1. Sr6Sn2Ge (space group #189): r2SCAN (remark: metallic, and in good metals electrons carry most of the heat) Pugh ratio (K/G) 1.54, compressional wave velocity 3.64 km s⁻¹, shear sound velocity 2.14 km s⁻¹, mean acoustic wave velocity 2.37 km s⁻¹, Debye temperature θ_D 212 K, theoretical minimum κ_L 0.40 W/(m K)
2. C9H8OS (space group #19): r2SCAN+rVV10 shortest C–H distance 1.07 angstrom, smallest carbon–carbon separation d_min 1.21 angstrom, shortest O–S distance 1.50 angstrom
3. GeSi3 (space group P-4m2): r2SCAN energy above the convex hull 8 meV atom⁻¹, cohesive energy of the solid 4.46 eV atom⁻¹, volumetric mass density 3.14 g/cm3
4. Y3Rh9GeB2 (space group #164): r2SCAN V/N 16 A^3/atom
5. LiMgScBr6 (space group P-31c): r2SCAN + SOC VB spin splitting 0.00 meV, linear-in-k valence-band spin-splitting parameter 0.00 eV Å, spin splitting of the conduction band 0.00 meV, conduction-band spin-splitting coefficient α 0.00 eV Å
6. H2SeO4 (space group #19): r2SCAN+rVV10 mean atoms-in-molecules (AIM) basin volume for H 1.3 Å^3, mean atoms-in-molecules (AIM) basin volume for Se 8.2 Å^3, mean atoms-in-molecules (AIM) basin volume for O 16.2 Å^3
7. HfGeTe3 (space group #62): r2SCAN+rVV10 mean atoms-in-molecules (AIM) basin volume for Hf 14.8 Å^3, mean atoms-in-molecules (AIM) basin volume for Ge 25.4 Å^3, mean atoms-in-molecules (AIM) basin volume for Te 39.3 Å^3
8. NiInHfSe3 (space group Cmcm): r2SCAN E_form -0.9 eV atom⁻¹
9. LiGeSbTe3 (space group #156): r2SCAN+rVV10 shifted to the HSE06 gap zero-frequency electronic refractive index 5.00, high-frequency dielectric constant ε_∞ 25.0, optical constant n at 589 nm 6.71, Δn(λ → ∞) 0.452, birefringence Δn at 589 nm 2.034, direct absorption onset at α = 1 μm⁻¹ 1.19 eV
10. Sr2CoIr (space group R3m): r2SCAN+rVV10 logarithmic derivative of the magnetic moment with respect to volume 0.49, incompressibility K 31.7 GPa
11. ZrSnSe3 (space group #62): r2SCAN+rVV10 G 17.1 GPa, modulus of elasticity in tension 42.7 GPa, Poisson coefficient 0.25, volumetric mass density 5.47 g/cm3, incompressibility K 26.4 GPa, Ranganathan–Ostoja-Starzewski anisotropy index 1.4
12. TlNiTcF6 (space group Imma): r2SCAN+U m_e* along a 3.5 m0, m_e* along b 10 m0, effective electron mass in the c direction 25 m0
13. platinum disulfide (space group #186): r2SCAN+rVV10 calculated direct band gap deformation potential ∂E_g,dir/∂ln V 2.47 eV, incompressibility K 32.1 GPa
14. MnNi3 (space group #12): r2SCAN unscreened plasma frequency 5.83 eV, Fermi-surface rms average of v_F 4.41 ×10⁵ m/s, ρλ 8.34 ×10⁻¹⁶ Ω m², plasma frequency along the direction where it is lowest 5.20 eV, maximum Drude plasma frequency 6.54 eV, ρ × λ (best axis) 5.85 ×10⁻¹⁶ Ω m²
15. Cr4ZnC2As (space group #187): r2SCAN 3d-projected electron count per Cr site in the occupied bands 5.0, E_F-referenced center of mass of the occupied Cr 3d partial DOS -2.56 eV, 3d-projected electron count per Zn site in the occupied bands 10, E_F-referenced center of mass of the occupied Zn 3d partial DOS -7.20 eV, 2p-projected electron count per C site in the occupied bands 3.4, E_F-referenced center of mass of the occupied C 2p partial DOS -4.43 eV
16. Mg2Cr3VS8 (space group #166): r2SCAN bandgap pressure coefficient α_P -15.9 meV/GPa, calculated dE_g/d ln V 1.39 eV, calculated direct band gap deformation potential ∂E_g,dir/∂ln V 1.16 eV, logarithmic derivative of the magnetic moment with respect to volume 0.34, incompressibility K 87.4 GPa